Simulation summary

r²SCAN run on amorphous 4:2:3 indium-gallium-zinc oxide, O vacancy (charge +1; the missing O was bonded to 2 In and 2 Zn; nearest metals In at 1.9 Å, Zn at 2.2 Å, In at 2.3 Å, Zn at 2.6 Å and In at 3.4 Å) (remark: not checked against measurements; a learned potential made the glass; this form is never the stable one in HSE06) finished: square root of the second central moment of the full EPR spectrum due to In, Ga and H hyperfine interactions = 278.5 mT, standard deviation σ of the entire In, Ga and H hyperfine pattern in ESR after removing the nucleus with the largest contribution = 116.7 mT, spin delocalization (participation ratio, fraction of the ~170-atom cell) = 0.055
HSE06 on r2SCAN geometries run on amorphous 1:2:1 indium-gallium-zinc oxide, O vacancy holding two H (charge +1; as H2; the missing O was bonded to 1 In, 1 Ga and 1 Zn; nearest metals Ga at 2.0 Å, Zn at 2.0 Å, In at 2.9 Å, Ga at 3.1 Å and Ga at 3.2 Å) (remark: not checked against measurements; a learned potential made the glass; this form is never the stable one in HSE06) finished: square root of the second central moment of the full EPR spectrum due to In, Ga and H hyperfine interactions = 85.0 mT, standard deviation σ of the entire In, Ga and H hyperfine pattern in ESR after removing the nucleus with the largest contribution = 11.7 mT, spin delocalization (participation ratio, fraction of the ~170-atom cell) = 0.028
HSE06 on r2SCAN geometries run on amorphous InGaZnO4 of low density (5.24 g/cm³), O vacancy (charge +1; the missing O was bonded to 2 In and 1 Ga; nearest metals In at 2.4 Å, In at 2.5 Å, Ga at 3.1 Å, Ga at 3.1 Å and In at 3.5 Å) (remark: not checked against measurements; a learned potential made the glass; this form is never the stable one in HSE06) finished: square root of the second central moment of the full EPR spectrum due to In, Ga and H hyperfine interactions = 81.9 mT, standard deviation σ of the entire In, Ga and H hyperfine pattern in ESR after removing the nucleus with the largest contribution = 18.1 mT, spin delocalization (participation ratio, fraction of the ~170-atom cell) = 0.031
HSE06 on r2SCAN geometries run on amorphous In-Ga-Zn oxide (In:Ga:Zn = 1:3:6), O vacancy (charge +1; the missing O was bonded to 1 Ga and 3 Zn; nearest metals Zn at 1.7 Å, Zn at 1.9 Å, Zn at 2.2 Å, Zn at 2.9 Å and Ga at 2.9 Å) (remark: not checked against measurements; a learned potential made the glass; this form is never the stable one in HSE06) finished: square root of the second central moment of the full EPR spectrum due to In, Ga and H hyperfine interactions = 3.2 mT, standard deviation σ of the entire In, Ga and H hyperfine pattern in ESR after removing the nucleus with the largest contribution = 2.9 mT, spin delocalization (participation ratio, fraction of the ~150-atom cell) = 0.073
HSE06 on r2SCAN geometries run on amorphous 1:3:2 indium-gallium-zinc oxide, interstitial H (charge 0; as H on metal; nearest metals Zn at 1.6 Å, In at 2.2 Å, Ga at 2.5 Å, Ga at 3.1 Å and Ga at 3.2 Å) (remark: not checked against measurements; a learned potential made the glass; the structure isn't a minimum in HSE06; this form is never the stable one in HSE06) finished: square root of the second central moment of the full EPR spectrum due to In, Ga and H hyperfine interactions = 11.6 mT, standard deviation σ of the entire In, Ga and H hyperfine pattern in ESR after removing the nucleus with the largest contribution = 6.9 mT, spin delocalization (participation ratio, fraction of the ~170-atom cell) = 0.052
r²SCAN run on amorphous In-Ga oxide (In:Ga = 3:1), O vacancy (charge +1; the missing O was bonded to 3 In and 1 Ga; nearest metals Ga at 1.8 Å, In at 2.3 Å, In at 2.4 Å, In at 3.2 Å and In at 3.7 Å) (remark: not checked against measurements; a learned potential made the glass; it may ionize in a larger cell; this form is never the stable one in HSE06) finished: square root of the second central moment of the full EPR spectrum due to In, Ga and H hyperfine interactions = 73.4 mT, standard deviation σ of the entire In, Ga and H hyperfine pattern in ESR after removing the nucleus with the largest contribution = 45.2 mT, spin delocalization (participation ratio, fraction of the ~180-atom cell) = 0.057
HSE06 on r2SCAN geometries run on gallium zinc oxide (amorphous, 1 Ga per 2 Zn), O vacancy (charge +1; the missing O was bonded to 2 Ga and 1 Zn; nearest metals Zn at 1.8 Å, Ga at 1.9 Å, Ga at 2.3 Å, Zn at 2.8 Å and Ga at 3.4 Å) (remark: not checked against measurements; a learned potential made the glass; it may ionize in a larger cell; this form is never the stable one in HSE06) finished: square root of the second central moment of the full EPR spectrum due to In, Ga and H hyperfine interactions = 60.6 mT, standard deviation σ of the entire In, Ga and H hyperfine pattern in ESR after removing the nucleus with the largest contribution = 3.2 mT, spin delocalization (participation ratio, fraction of the ~160-atom cell) = 0.044
HSE06 on r2SCAN geometries run on amorphous 2:1:2 indium-gallium-zinc oxide, O vacancy holding one H (charge 0; as H on metal; the missing O was bonded to 2 In and 1 Ga; nearest metals Ga at 1.6 Å, In at 1.8 Å, In at 3.2 Å, Ga at 3.2 Å and Zn at 3.5 Å) (remark: not checked against measurements; a learned potential made the glass; this form is never the stable one in HSE06) finished: square root of the second central moment of the full EPR spectrum due to In, Ga and H hyperfine interactions = 578.6 mT, standard deviation σ of the entire In, Ga and H hyperfine pattern in ESR after removing the nucleus with the largest contribution = 8.0 mT, spin delocalization (participation ratio, fraction of the ~160-atom cell) = 0.030
LAK on r2SCAN geometries run on amorphous 2:1:1 indium-gallium-zinc oxide, O vacancy holding two H (charge +1; as two H on metals; the missing O was bonded to 1 In, 1 Ga and 2 Zn; nearest metals In at 1.8 Å, Zn at 2.2 Å, Zn at 2.2 Å, Ga at 2.3 Å and Zn at 3.5 Å) (remark: not checked against measurements; a learned potential made the glass; the structure isn't a minimum in HSE06; this form is never the stable one in HSE06) finished: square root of the second central moment of the full EPR spectrum due to In, Ga and H hyperfine interactions = 38.0 mT, standard deviation σ of the entire In, Ga and H hyperfine pattern in ESR after removing the nucleus with the largest contribution = 12.7 mT, spin delocalization (participation ratio, fraction of the ~170-atom cell) = 0.066
LAK on r2SCAN geometries run on Ga2O3 (amorphous), O vacancy (charge +1; the missing O was bonded to 3 Ga; nearest metals Ga at 1.7 Å, Ga at 2.1 Å, Ga at 2.4 Å, Ga at 2.6 Å and Ga at 3.3 Å) (remark: not checked against measurements; a learned potential made the glass; this form is never the stable one in HSE06) finished: square root of the second central moment of the full EPR spectrum due to In, Ga and H hyperfine interactions = 120.1 mT, standard deviation σ of the entire In, Ga and H hyperfine pattern in ESR after removing the nucleus with the largest contribution = 5.0 mT, spin delocalization (participation ratio, fraction of the ~180-atom cell) = 0.027
HSE06 on r2SCAN geometries run on amorphous Ga-Zn oxide (Ga:Zn = 1:5), interstitial H (charge 0; as H on metal; nearest metals Zn at 1.7 Å, Zn at 1.7 Å, Ga at 2.9 Å, Zn at 3.0 Å and Zn at 3.1 Å) (remark: not checked against measurements; a learned potential made the glass; the structure isn't a minimum in HSE06; this form is never the stable one in HSE06) finished: square root of the second central moment of the full EPR spectrum due to In, Ga and H hyperfine interactions = 9.2 mT, standard deviation σ of the entire In, Ga and H hyperfine pattern in ESR after removing the nucleus with the largest contribution = 0.8 mT, spin delocalization (participation ratio, fraction of the ~150-atom cell) = 0.058
r²SCAN run on indium gallium oxide (amorphous, 1 In per 5 Ga), O vacancy (charge +1; the missing O was bonded to 1 In and 2 Ga; nearest metals Ga at 1.5 Å, Ga at 2.0 Å, In at 2.5 Å, Ga at 3.3 Å and Ga at 3.6 Å) (remark: not checked against measurements; a learned potential made the glass; this form is never the stable one in HSE06) finished: square root of the second central moment of the full EPR spectrum due to In, Ga and H hyperfine interactions = 56.3 mT, standard deviation σ of the entire In, Ga and H hyperfine pattern in ESR after removing the nucleus with the largest contribution = 26.8 mT, spin delocalization (participation ratio, fraction of the ~180-atom cell) = 0.042